Computed values

[harmonic transition-state theory on optB88-vdW//rev-vdW-DF2] reaction NH3* + Cl* → NH2* + HCl* on Rh(111) precovered with 4.0 Cl per nm², slab area 1.01 × 10⁻¹⁴ cm² per cell (remark: the same calculation in rev-vdW-DF2 missed its lab check on clean surfaces' barriers; an adsorbed state may be short-lived; only an estimate, as no saddle converged): 300 °C reverse rate constant per site at unit coverages, log10(k/s⁻¹) = 10.5
[transition-state theory on rev-vdW-DF2//r2SCAN+rVV10] a-SiO2 with a free-OH surface coverage of 1.4 groups/nm², etch step (*O)3SiF + HF(g) → (*O)2SiF2 + *OH (HF breaking the Si-O back bond), site: Si, initial bonds: F 1.58 Å, O 1.63 Å, O 1.63 Å, O 1.65 Å, bond broken: 1.65 Å, cell area: 1.45 nm² (remark: r2SCAN+rVV10 missed its lab check on barriers; one patch of a glass that a learned potential made; one site of one small amorphous model; other bonds change too; the surface is metastable, as it has a lower form): common logarithm of the rate in s⁻¹ per empty site for crossing the barrier from the gas at 1 Torr and 25 °C = -8.8, common logarithm of the rate in s⁻¹ per empty site for crossing the barrier from the gas at 1 Torr and 250 °C = -4.0, common logarithm of the rate in s⁻¹ per empty site for crossing the barrier from the gas at 1 Torr and 600 °C = -1.4, log10 k (k in s⁻¹, reaction from the adsorbed state, 25 °C) = -7.9, log10 k (k in s⁻¹, reaction from the adsorbed state, 250 °C) = 0.7, log10 k (k in s⁻¹, reaction from the adsorbed state, 600 °C) = 5.3
[optB88-vdW//PBE0-D3(BJ)] gas-phase reaction Al(N(CH3)2)2(iPr-amd) → AlH(N(CH3)2)(iPr-amd) + CH3NCH2, iPr-amd: N,N'-diisopropylacetamidinate (remark: the same calculation in ωB97M-V missed its lab check on main-group barriers): enthalpy barrier at 298 K for one step = 195.1 kJ/mol
[r2SCAN ΔSCF] non-crystalline In–Ga–Zn oxide with [In]:[Ga]:[Zn] = 4:1:1, O atom (neighbours Ga at 1.88 Å (which has 4 O), In at 2.22 Å (6 O), Zn at 2.28 Å (5 O), In at 2.35 Å (6 O)), quenched sample no. 3, free of defects (remark: not checked against measurements; a learned potential made the glass): XPS chemical shift ΔEb of the O 1s level relative to its mean in the defect-free film = 0.03 eV
[ωB97M-V//r2SCAN+rVV10] amorphous Si3N4 with 4.3 NH2 and 4.3 NH per nm², tricarbonyl(trimethylenemethane)ruthenium adsorbed on a full inhibitor layer of acetylacetone (enol) (bound by Hacac + NH2* → C5H7O2* + NH3; 3.4 per nm²), less one molecule per cell,, 1.16 nm² cell (remark: not checked against measurements; one patch of a glass that a learned potential made; the slab has a lower form): molecular adsorption energy (negative if bound) = -0.71 eV
[DFT-r2SCAN] amorphous phase of InGaZnO4 (3 K/ps quench), O atom (bonded to 1 In, 1 Ga and 1 Zn; 3.55 Å from the defect) at an O vacancy (charge 0; the missing O was bonded to 1 In, 1 Ga and 2 Zn; nearest metals In at 1.5 Å, Ga at 1.8 Å, Zn at 2.2 Å, Zn at 2.7 Å and Ga at 3.5 Å) (remark: such values missed their lab check; a learned potential made the glass; includes a lasting rearrangement of the glass): ¹⁷O QCC (C_Q) = 4.24 MHz, EFG tensor asymmetry = 0.77
[HSE06 on r2SCAN geometries] gallium zinc oxide (amorphous, 1 Ga per 2 Zn), O atom (bonded to 1 Ga and 2 Zn; 2.77 Å from the defect) at interstitial H (charge -1; as H on metal; nearest metals Zn at 1.6 Å, Zn at 1.7 Å, Zn at 2.9 Å, Ga at 3.0 Å and Zn at 3.2 Å) (remark: such values missed their lab check; a learned potential made the glass; usually not the lowest form at this charge): ¹⁷O QCC (C_Q) = -2.67 MHz
[r2SCAN+rVV10] surface formed by adsorbing HF on bare rutile TiO2(110) at an areal density of 5.2 nm⁻², periodic surface cell, 1.15 nm² in area (remark: a rebuilt layer, which a real surface needn't reach; sensitive to the slab's thickness): vacuum level offset between the modified and unmodified surfaces (modified minus unmodified), referenced to the bulk-like region of the slab = -0.07 eV
[DFT-HSE06] polar Pca2₁ phase of ZrO2 with 6.25 cat.% Zn and compensating vacancies on 3.12% of O sites, zero external stress, one Zr30Zn2O62 SQS supercell, one domain, index 1 for the long axis and 3 for the polar axis, pointing along P relative to fluorite (remark: not checked against measurements): piezoelectric tensor component e33 = -0.88 C m⁻², piezoelectric tensor component e31 = -1.41 C m⁻², piezoelectric tensor component e32 = -1.48 C m⁻², piezoelectric tensor component e15 = -0.12 C m⁻², piezoelectric tensor component e24 = 0.71 C m⁻²
[CCSD(T)//ωB97X-D3(BJ)] N-atom loss on electron ionization of gaseous HC3N (products: CHCC⁺ + N + 2 e⁻), parent molecule: cyanoacetylene: thermochemical threshold at 0 K = 17.36 eV
[DFT-PBEsol] La-doped wurtzite Al0.75Sc0.25N with La on 16.7% of cation sites, (0001) film, equibiaxial strain -1%, one SQS realization, cell contents Al28Sc12La8N48 (remark: the same calculation in r2SCAN+rVV10 missed its lab check): ordinary component of the high-frequency dielectric tensor, E ⊥ c = 6.26, ion-clamped dielectric constant parallel to c = 6.40
[DFT-r2SCAN] amorphous In-Ga oxide (In:Ga = 1:2), O atom (bonded to 2 In and 2 Ga; 3.57 Å from the defect) at interstitial H (charge -1; as a hydroxyl; nearest metals In at 2.6 Å, In at 2.8 Å, Ga at 2.9 Å, Ga at 3.0 Å and Ga at 3.4 Å) (remark: not checked against measurements; a learned potential made the glass; metals trap two of the electrons, and in HSE06 such forms are almost never as stable as charge +1; without the cell's charged background, about 0.2 eV higher per unit of positive charge; with the core hole its sign may differ): initial-state oxygen 1s core-electron binding energy minus its mean value in the film without defects = 0.51 eV, initial-state oxygen 1s core-electron binding energy minus that of the same atom without the defect = 0.31 eV
[PBEsol on HSE06 geometries] monoclinic HfO2, As incorporated on the O sublattice, charge +2, spin 1/2, on the O site with 3 Hf at a mean 2.08 Å, about C1 symmetry, nucleus: As with 1 O at 1.91 Å and 3 Hf at 2.56 to 2.83 Å, part of the defect and with the most spin (remark: this charge is never the stable one; the isotropic part lacks core polarization; in a test radical the isotropic part was over 25% off the all-electron value): isotropic hyperfine coupling to arsenic-75 = 199 MHz, ⁷⁵As anisotropic HFCC (A∥ − A_iso)/2 = 190 MHz
[r2SCAN-D4/SMD//B3LYP-D4 with no outer waters] aqueous conversion of [MoO2(C3H5O3)(OH)(H2O)] (distorted octahedral, singlet, ligand bound by 1 alcohol O and 1 carboxyl O, protonated at carboxyl O) to [MoO2(C3H5O3)(OH)] (trigonal bipyramidal, singlet, ligand bound by 1 alcohol O and 1 carboxyl O, protonated at carboxyl O), balanced by liquid water; ligand, in any protonation state: L-lactate (remark: not checked against measurements): standard Gibbs energy change at 25 °C = 0.6 kJ/mol
[HSE06 ΔSCF on r2SCAN+rVV10 geometries] amorphous Al2O3 with 7.2 F per nm², surface F atom (bonded to Al, and to Ga of the adsorbate; 0.5 Å below the adsorbate-free surface's top heavy atom) beside reacted GaMe3 (split into C2H6Ga (on F) and CH3 (on Al)), coverage 0.90 per nm² (remark: its lab check passed, but had no case like this; one small patch, and a learned potential made the glass; the surface is metastable, as it has a lower form; other products may be lower): F 1s core-level binding energy (CLBE, from the surface's pre-adsorption vacuum level, aligned to one measured peak) = 692.89 eV
[a collision-limit estimate on ωB97M(2)//PBE0-D3(BJ)] gas-phase reaction RhCl(CO)2 → RhCl(CO) + CO (remark: not checked against measurements; spin-orbit coupling is treated only roughly): log10 of an upper bound on the high-pressure rate constant in s⁻¹ at 200 °C = -5.5, log10 of an upper bound on the high-pressure rate constant in s⁻¹ at 300 °C = -1.6, log10 of an upper bound on the high-pressure rate constant in s⁻¹ at 400 °C = 1.2